Simulation summary

When oxygen interstitial defect in amorphous In-Ga-Zn oxide of metal composition In:Ga:Zn = 2:1:1 (at a site where it relaxes in charge state 0 to a peroxide ion, with O–In bonds of 2.25, 2.27 and 2.28 Å on one O and 2.15 and 2.59 Å on the other) is calculated with HISS (remark: a learned potential made the glass; not checked against measurements, and a related check on crystals missed; a single hole may be bound too weakly; one site in one model; a lower form of another sort isn't counted), the effective U of the defect is -0.07 eV.
We ran r2SCAN on a Si vacancy near the SiO2/Si(001) interface (model 3) (site with 4 bonded Si neighbours, 3.4 Å into Si from interface 1) (remark: one site in one model; a nearby site is lower; a lower state of another sort isn't counted; includes a wider rearrangement of the stack; the same calculation in HSE06 missed its lab check) and found that its defect effective U parameter centered on charge state 0 is 1.17 eV and its defect effective U parameter centered on charge state -1 is 0.43 eV.
We ran TASK on a Ga vacancy near the interface of Si3N4 on the polar faces of Al0.25Ga0.75N (3.2 Å into the Al0.25Ga0.75N from interface 1, the metal face, (0001), of Al0.25Ga0.75N against Si3N4, at a site bonded to 4 N) (remark: one site in one model; the defect moves or rebonds away from this site; includes a wider rearrangement of the stack; a broken-symmetry spin state; the same calculation in HSE06 missed its lab check) and found that its defect effective U parameter centered on charge state +2 is -0.84 eV and its defect effective U parameter centered on charge state +1 is 0.50 eV.
We ran TASK on an O vacancy near the interface of amorphous HfO2 on monolayer WS2 (6.1 Å into the amorphous HfO2 from interface 2, at a site bonded to 3 Hf) (remark: one site in one model; a nearby site is lower; a lower state of another sort isn't counted; not converged with the cell's size; a lower structure may be missing; the same calculation in HSE06 missed its lab check) and found that its defect effective U parameter centered on charge state +1 is -0.63 eV.
We ran HISS on an O vacancy near the interface of amorphous SiO2 on β-Ga2O3(010) (1.5 Å into the amorphous SiO2 from interface 1, at a site bonded to 2 Si) (remark: one site in one model; includes a wider rearrangement of the stack; the same calculation in HSE06 missed its lab check) and found that its defect effective U parameter centered on charge state +1 is -1.91 eV.
We ran HSE06 (relaxed in HSE06) on interstitial O in amorphous InGaZnO4 of low density (5.24 g/cm³) (at a site where it rests at charge 0 as a peroxide ion, with O bonded to Zn at 1.96 Å, Zn at 2.10 Å, In at 2.23 Å, and O bonded to Zn at 2.01 Å, In at 2.32 Å) (remark: a learned potential made the glass; not checked against measurements, and a related check on crystals missed; one site in one model; a lower form exists) and found that its effective U of the defect is -0.88 eV.
We ran HSE06 on interstitial O atom in the vicinity of the a-ZrO2/a-Al2O3 interface (distance to interface 1 = 4.9 Å, in a-Al2O3, local coordination 2 Al + 1 O at q = +2, 4 Al at q = -2) (remark: one site in one model; includes a wider rearrangement of the stack; not converged with the cell's size; this method missed its lab check) and found that its defect effective U parameter centered on charge state 0 is 1.20 eV and its defect effective U parameter centered on charge state -1 is -0.57 eV.
When interstitial C near the SiO2/4H-SiC interfaces on both polar faces (model 3) (5.4 Å deep on the 4H-SiC side of interface 2, C-face 4H-SiC(000-1)/SiO2, 1 C + 2 Si bonds at q = +2, 4 Si bonds at q = -2) is calculated with HISS (remark: one site in one model; the same calculation in HSE06 missed its lab check), the defect effective U parameter centered on charge state +1 is 0.79 eV and the defect effective U parameter centered on charge state 0 is 1.44 eV.
When interstitial H near the interfaces of the Si(001)/SiO2/Hf0.5Zr0.5O2 stack (2.3 Å into amorphous Hf0.5Zr0.5O2 from interface 2 = first SiO2/Hf0.5Zr0.5O2 boundary, +1 state bonded to 1 O, -1 state bonded to 2 Hf) is calculated with HSE06 (remark: one site in one model; includes a wider rearrangement of the stack; the H stays a proton, with its electrons on the stack's own atoms; not converged with the cell's size; this method missed its lab check), the defect effective U parameter centered on charge state 0 is -1.70 eV.
We ran HISS on missing N atom near the interface of a SiO2 film on GaN(1-100) (depth 1.7 Å in GaN from interface 1, 4 Ga nearest neighbours) (remark: one site in one model; includes a wider rearrangement of the stack; the same calculation in HSE06 missed its lab check) and found that its defect effective U parameter centered on charge state -1 is 1.38 eV and its defect effective U parameter centered on charge state -2 is 0.13 eV.
We ran HISS on interstitial O atom in the vicinity of the a-HfO2/a-InGaZn4O7 interface (amorphous InGaZn4O7 layer, 1.0 Å away from interface 2, bonded to 2 oxygen when the charge is +2, and to 2 hafnium and 1 zinc when it is -2) (remark: one site in one model; the defect moves or rebonds away from this site; not converged with the cell's size; its depth differs with its charge; the same calculation in HSE06 missed its lab check) and found that its defect effective U parameter centered on charge state 0 is 2.25 eV.
We ran HISS on interstitial In near the interface of amorphous SiO2 on amorphous InGaZnO4 (model 2) (0.6 Å into the amorphous SiO2 from interface 1, bonded to 6 O at charge +3, bonded to 6 O at charge +1) (remark: one site in one model; includes a wider rearrangement of the stack; not converged with the cell's size; the same calculation in HSE06 missed its lab check) and found that its defect effective U parameter centered on charge state +2 is -1.34 eV.
We ran TASK on N-vacancy defect near the interface of an amorphous Al2O3 film on amorphous Si3N4 (a-Si3N4 side, 4.1 Å from interface 2, site with 2 Si nearest neighbors) (remark: one site in one model; its rebonding leaves an atom further out short of a bond; not converged with the cell's size; the same calculation in HSE06 missed its lab check) and found that its defect effective U parameter centered on charge state +2 is -0.54 eV.
When self-trapped holes (a peroxide at charge +2) in amorphous Ga-Zn oxide (Ga:Zn = 1:5) (localized within a few Å of a VBM O site, initially with d(O–Ga) = 1.89 Å and d(O–Zn) = 2.02, 2.08, 2.16 Å) is calculated with HSE06 (relaxed in HSE06) (remark: a learned potential made the glass; not checked against measurements, and a related check on crystals missed; one site in one model; includes a lasting rearrangement of the glass; a lower form of another sort isn't counted), the effective U of the defect is -1.75 eV.
We ran HSE06 on interstitial B near the interface of HfO2/SiO2 on Si(001) (model 2) (0.0 Å into the amorphous SiO2 from interface 3, the second interface of SiO2 with HfO2, bonded to 2 O at charge +3, bonded to 2 Hf + 1 O at charge -1) (remark: one site in one model; a lower electronic state wasn't relaxed; includes a wider rearrangement of the stack; the defect moves or rebonds away from this site; a little of the charge lies in the stack's own bands; not converged with the cell's size; has a partly filled orbital; its depth differs with its charge; this method missed its lab check) and found that its defect effective U parameter centered on charge state 0 is -1.85 eV.
When an H atom in an interstitial position near the boundary between orthorhombic Hf0.5Zr0.5O2(100) and amorphous Al2O3 (amorphous Al2O3 layer, 1.4 Å away from interface 1, bonded to 1 oxygen when the charge is +1, and to 1 hafnium and 1 zirconium when it is -1) is calculated with TASK (remark: one site in one model; the H stays a proton, with its electrons on the stack's own atoms; its depth differs with its charge; the same calculation in HSE06 missed its lab check), the defect effective U parameter centered on charge state 0 is -2.52 eV.